Calculated properties

Within B3LYP-D4/C-PCM with no outer waters, aqueous [ZrF5(H2O)]⁻ (octahedral, singlet) is found to have a minimum Zr–F bond length of 1.981 Å, a max. Zr-F bond distance of 2.017 Å and a distance between zirconium and the coordinated water oxygen of 2.325 Å.